Task: estimate the r2SCAN+rVV10 result for Nb substituting for V in A15 V3Si (Pm-3n) (1 in 24) (remark: doubtful: it includes the strain energy of another functional's geometry).
Answer: substitution energy 0.39 eV

Q: What does GGA-PBE give for InGa2AlSbAs3 (Cm, monoclinic)?
A: The mean distance from Sb to its 4 nearest neighbours is 2.667 Å and the mean distance from As to its 4 nearest neighbours is 2.559 Å.

Task: estimate the GGA-PBEsol result for the (001) W4GaS8 surface (F-43m, cubic) (4.9 Å thick film) (remark: doubtful: it includes the strain energy of another functional's geometry).
Answer: surface energy 0.69 J/m2

Q: What does HSE06@PBE give for the (001) surface of ZrOS (P213) (8.5 Å film)?
A: The ionization energy is 5.42 eV.

Task: estimate the GGA-PBE result for V_Sn^× in a sheet of ordered Sn0.5Ge0.5Se2 (36-atom cell, chemical potentials of the pure elements).
Answer: defect formation energy 3.53 eV

Q: What does PBEsol+U+D3 give for the (100) surface of LaCuOS (P4/nmm) (6.0 Å film)?
A: The ionization energy is 3.99 eV.

Q: What does r2SCAN+rVV10 give for a neutral Pt vacancy (next to 6 Se) in Pt3TeSe5 (Cm) (27-atom cell, from the pure elements) (remark: doubtful: it includes the strain energy of another functional's geometry)?
A: The defect formation energy is 2.32 eV.

Task: estimate the GGA-PBEsol result for the (110) FeIrAl2 surface (Fm-3m, cubic) (4.1 Å thick film).
Answer: surface energy 2.29 J/m2